Calculated properties

| crystal | space group | system | functional | remark | result | measured |
|---|---|---|---|---|---|---|
| TiNi3 | Fm-3m | - | DFT-PBEsol | - | lowest optical phonon at the zone centre (negative if imaginary) 160.5 cm⁻¹; reflectance at 589 nm 54.24 %; refractive index at 193 nm 0.697 | - |
| C$_{23}$H$_{12}$F$_{3}$NO$_{6}$Se$_{4}$ | P$\bar{1}$, no. 2 | on the lattice of C23H12F3NO6S4 | r2SCAN+D3(BJ) | - | theoretical smallest direct gap 1.167 eV | - |
| ZrSn2S6 | R-3 | - | rVV10 | without LO-TO splitting | highest zone-center phonon 306 cm-1 | - |
| SrLaCu$_{2}$Ga$_{12}$ | I4/mmm, no. 139 | - | PET-OMAD-S (machine-learned potential) | - | volume 18 Å³/atom | - |
| distorted-rutile NbO$_{2}$ | I4$_{1}$/a, no. 88 | - | hybrid DFT (HSE06) | - | lattice constant a 13.71 Å; lattice constant c 5.938 Å; density 5.949 g/cm³; mean distance to the nearest neighbour 1.947 Å; shortest distance from O to its first shell of neighbours 1.914 Å; longest distance from O to its first shell of neighbours 2.164 Å | a = 13.71, c = 5.985 Å (tetragonal, superstructure cell of rutile type), density 5.9 g/cm³ (X-ray) |
| Bi$_{3}$SbS$_{3}$ | P2$_{1}$/m, no. 11 | +1% biaxial strain in the (100) plane | PET-MAD-S 1.6 (machine-learned potential) | - | energy relative to the unstrained cell 0.822 meV/atom; mean in-plane stress, positive in tension 0.350 GPa | - |
| Ti$_{3}$Pt$_{2}$NiSi$_{3}$ | P3m1, no. 156 | -2% uniaxial strain along [11-20] | PET-OMat-S (machine-learned potential) | - | energy relative to the unstrained cell 3.978 meV/atom; uniaxial stress, positive in tension -3.874 GPa | - |
| KLaSn$_{2}$O$_{6}$ | P4/mmm, no. 123 | -1.2% uniaxial strain along [100] | vdW-DF-cx | - | volume 14 Å³/atom | - |